Task: estimate the ωB97M-V/SMD//B3LYP-D4 result for H3PO4-assisted hydrolysis of the Si–O bond in Si(CH3)(OH)2-OH (a low-k organosilicate cluster model) in aqueous solution (3 further explicit waters, etchant at 1 mol/L, associative path) (remark: this method missed its lab check).
Answer: Gibbs energy barrier at 25 °C (largest rise from the reactants or any minimum reached first) 83.2 kJ/mol, log10 of the Eyring rate per bond in s⁻¹ (25 °C, 1 mol/L of etchant) -1.8 and log10 of the second-order Eyring rate constant per bond in L mol⁻¹ s⁻¹ (25 °C, dilute limit) -1.8

Task: estimate the ωB97M-V/SMD//B3LYP-D4 result for the Si–O bond-breaking reaction of the SiO2 model cluster Si(OSiH3)(OH)2-OH with HF and HCl in water (3 further explicit waters, etchant at 1 mol/L, its parts already together, an alternative to the lowest path found, associative path) (remark: this method missed its lab check).
Answer: Gibbs energy barrier at 25 °C (largest rise from the reactants or any minimum reached first) 56.2 kJ/mol

Task: estimate the ωB97M-V/SMD//B3LYP-D4 result for the aqueous-phase scission of the Si-O linkage by H3PO4 with H3O⁺ in the Si(OSiH3)(CH3)2-OSiH3 cluster representing a low-κ organosilicate dielectric (3 further explicit waters, etchant at 1 mol/L, its parts already together, associative path) (remark: this method missed its lab check).
Answer: Gibbs energy barrier at 25 °C (largest rise from the reactants or any minimum reached first) 80.9 kJ/mol and log10 of the Eyring rate per bond in s⁻¹ (25 °C, 1 mol/L of preassociated etchant) -1.4

Q: What does r²SCAN-D4/SMD//B3LYP-D4 give for the cleavage of the Al–N bond by aqueous F⁻ in the Al(OH)F(H2O)-NHAl(OH)2(H2O) cluster model of AlN (3 further explicit waters, etchant at 1 mol/L, a path on which the metal first binds the new group) (remark: this method missed its lab check; the metal has fewer neighbors than in many solids, so may react far more easily than its film; the metal may hold too few waters; ωB97M-V's barriers on metals are below measured ones; forms with a further bridge, which can be much lower, were left out)?
A: The Gibbs energy barrier at 25 °C (largest rise from the reactants or any minimum reached first) is 44.0 kJ/mol and the log10 of the Eyring rate per bond in s⁻¹ (25 °C, 1 mol/L of etchant) is 5.1.

Q: What does ωB97M-V/C-PCM//B3LYP-D4 give for NH2O⁻-induced rupture of the Si–C bond of Si(OH)2F-CH2SiH3 (a molecular model of SiC or SiCO) in aqueous media (3 further explicit waters, etchant at 1 mol/L, a second alternative to the lowest path found, direct path with no adduct) (remark: this method missed its lab check)?
A: The Gibbs energy barrier at 25 °C (largest rise from the reactants or any minimum reached first) is 149.6 kJ/mol.

Task: estimate the LC-ωPBE-D3(BJ)/SMD//B3LYP-D4 result for H3PO4-facilitated water attack on cluster-modeled SiGe (SiH(OH)2-GeH3) with Si-Ge bond rupture in an aqueous medium (3 further explicit waters, etchant at 1 mol/L, an alternative to the lowest path found, associative path) (remark: this method missed its lab check; ωB97M-V's barriers for Ge and SiGe are far above those from measured etch rates).
Answer: Gibbs energy barrier at 25 °C (largest rise from the reactants or any minimum reached first) 101.7 kJ/mol

Task: estimate the ωB97M-V/C-PCM//B3LYP-D4 result for the aqueous cleavage of the Cd-Te bond of Cd(OH)(H2O)2-TeH (a cluster model of CdTe) by H3PO4 (3 further explicit waters, etchant at 1 mol/L, a path on which the metal first binds the new group) (remark: this method missed its lab check; the metal has fewer neighbors than in many solids, so may react far more easily than its film; the metal may hold too few waters; ωB97M-V's barriers on metals are below measured ones).
Answer: Gibbs energy barrier at 25 °C (largest rise from the reactants or any minimum reached first) 50.4 kJ/mol and log10 of the Eyring rate per bond in s⁻¹ (25 °C, 1 mol/L of etchant) 4.0

Task: estimate the ωB97M-V/C-PCM//B3LYP-D4 result for the aqueous cleavage of the Si-O bond of Si(GeH3)3-OH (a cluster model of SiGe) by water (3 further explicit waters, in pure water, associative path) (remark: this method missed its lab check).
Answer: Gibbs energy barrier at 25 °C (largest rise from the reactants or any minimum reached first) 87.8 kJ/mol and log10 of the Eyring rate per bond in s⁻¹ (25 °C, in pure water) -2.6